{"compound": "rhombohedral Pb3Si4Ge7", "space_group": "R3m, No. 160", "system": "fixed Sn3Si4Ge7 cell", "method": "r2SCAN meta-GGA", "mean NN distance [angstrom]": 2.447, "⟨d⟩ from the Pb site to its 4 NNs [angstrom]": 2.618}
{"compound": "tetragonal NbSiAs", "space_group": "P4/nmm, No. 129", "system": "(110) in-plane biaxial strain of -3%, no out-of-plane cell relaxation", "method": "HSE03", "theoretical band gap [eV]": 0.00, "expt.": "unstrained NbSiAs (PbFCl type, P4/nmm): band gap 0 eV (a metal, no gap)"}
{"compound": "triclinic Na2AsPS4", "space_group": "P1, No. 1", "system": "ε_[001] = -1%, uniaxial", "method": "DFT (PBEsol)", "lowest zone-center optical phonon frequency (negative if imaginary) [1/cm]": 57.54, "one-third of the trace of the high-frequency dielectric tensor": 5.779, "direction-averaged n(0)": 2.404}
{"compound": "orthorhombic GaAl2N3", "space_group": "Imm2, No. 44", "method": "DFT (PBEsol)", "remark": "without LO-TO splitting", "highest Γ-point phonon frequency [1/cm]": 715}
{"compound": "orthorhombic Ag2Te", "space_group": "P2_12_12_1, No. 19", "method": "PET-OMAD-S (machine-learned potential)", "Hill-averaged shear modulus GH [GPa]": 16.34, "Hill-averaged Young's modulus [GPa]": 45.10, "νH": 0.380, "polycrystalline longitudinal elastic wave velocity vl [km s⁻¹]": 3.136, "transverse acoustic velocity vT in polycrystalline form [km s⁻¹]": 1.379, "θD from the mean sound velocity [K]": 165.1, "expt.": "Ag2Te (α, monoclinic, P21/c): Debye temperature 150 K (80 K)"}
{"compound": "Ba2Se3", "space_group": "I41md", "method": "HISS+SOC", "theoretical band gap [eV]": 1.99}
{"compound": "tetragonal Cs2SeI4", "space_group": "I4/mmm, No. 139", "system": "+1.2% isotropic strain within the (001) plane", "method": "optB88-vdW", "theoretical band gap [eV]": 1.35}
{"compound": "CaOsO4", "space_group": "I41/a", "method": "AM05", "remark": "doubtful: it includes the strain energy of another functional's geometry", "formation enthalpy [eV atom⁻¹]": -1.59}
{"compound": "InSn", "space_group": "Pm-3m", "method": "DFT-LDA", "density of states within about 0.2 eV of the Fermi energy [states/eV per atom]": 0.526, "average band velocity magnitude at EF [10⁵ m/s]": 13.15}
{"compound": "orthorhombic Mn2FeCoNi8", "space_group": "Fmmm, No. 69", "method": "r2SCAN meta-GGA", "remark": "not the ground state", "density of states within about 0.4 eV of the Fermi energy [states/eV per atom]": 0.815, "degree of spin polarisation around EF [%]": -57.18, "max. Γ phonon freq. (computed cell) [1/cm]": 353.1, "max. atomic spin moment ms [μ_B]": 3.611, "enthalpy of mixing ΔH_mix from the Pmmm end members MnCoNi4 and MnFeNi4 [meV atom⁻¹]": -4.034}
{"compound": "PbCO2Cl", "space_group": "C2/m", "system": "-1% biaxial strain in the (010) plane", "method": "SOGGA", "one-third of the trace of the high-frequency dielectric tensor": 4.725, "direction-averaged n(0)": 2.174}
{"compound": "TiMo2B4", "space_group": "Immm", "method": "r2SCAN meta-GGA", "electron-phonon coupling constant λ": 0.448, "electron mean free path (EMFP) at room temperature [nm]": 7.867}
{"compound": "monoclinic N2SeS2O2", "space_group": "C2/c, No. 15", "system": "at 2 gigapascals", "method": "GLLB-SC", "theoretical band gap [eV]": 1.99}
{"compound": "monoclinic PbGe3O8", "space_group": "P2/m, No. 10", "system": "fixed SnGe3O8 cell", "method": "DFT (PBEsol)", "theoretical minimum direct energy gap [eV]": 0.732}
{"compound": "monoclinic ZrIr2SSe5", "space_group": "Cm, No. 8", "system": "at 4.5 gigapascals", "method": "optPBE-vdW", "density of states within about 0.2 eV of the Fermi energy [states/eV per atom]": 0.486}
{"compound": "monoclinic Y6Cr2InN3", "space_group": "C2/m, No. 12", "method": "HSE06 hybrid DFT", "remark": "not the ground state", "density of states within about 0.4 eV of the Fermi energy [states/eV per atom]": 0.465, "degree of spin polarisation around EF [%]": 6.87, "max. atomic spin moment ms [μ_B]": 4.458, "enthalpy of mixing ΔH_mix from the R-3m end members Y2InN and Y2CrN [meV atom⁻¹]": -6.449}